intermetallic Ga₇Sn₃ in #12; PET-OMat-S (machine-learned potential) (remark: doubtful: it relaxed to a cell whose proportions differ from the given one's by over 8%); formation energy 0.03 eV per atom
CdAsS₂Br in #12; r²SCAN+D4; hole mass (harmonic mean over directions) 0.837 m_e
copper zinc zirconium selenide (Cu₂ZnZrSe₄) in #121, strained +3% in shear between [001] and [100]; DFT (r2SCAN) (remark: doubtful); static dielectric constant 12.0
intermetallic VIr₂Zn in #123; DFT (r2SCAN); lowest optical phonon at the zone centre (negative if imaginary) 85.35 cm⁻¹
Na4Ag2PSb in Amm2; DFT (r2SCAN); hole mass (harmonic mean over directions) 0.516 m_e
AlGa₂P₂Sb in #8; PET-OMAD-S (machine-learned potential) (remark: without LO-TO splitting); highest zone-center phonon frequency 420 cm⁻¹
CuHg₂GaTe₂S₂ in #5; hybrid DFT (HSE06); computed band gap 0.84 eV
Sc3MnPb2 in P-3m1; DFT-LDA; density of states within about 0.4 eV of the Fermi level 1.074 states/eV per atom; spin polarisation near the Fermi level -34.33 %; largest spin moment on one atom 2.925 μB
BaNiPF in #129, +1.6% (001) biaxial strain, out-of-plane dimension fixed; DFT (r2SCAN); mean distance to the nearest neighbour 2.453 Å; shortest distance from P to its first shell of neighbours 2.274 Å; longest distance from P to its first shell of neighbours 2.274 Å
double perovskite Sr2AlTaO6 in Fm-3m, +2.4% uniaxial strain along [001], other dimensions held; DFT-LDA; energy relative to the unstrained cell 6.550 meV/atom; uniaxial stress, positive in tension 7.331 GPa
scandium sulfide (Sc₂S₃) in #167, (112̄0) in-plane biaxial strain of +0.8%; DFT (PBEsol); lowest optical phonon at the zone centre (negative if imaginary) 107.6 cm⁻¹; mean electronic relative permittivity 8.765; long-wavelength refractive index (mean over directions) 2.961
niobium tungsten oxide (NbWO₄) in #113; DFT (PBEsol); formation energy -2.29 eV per atom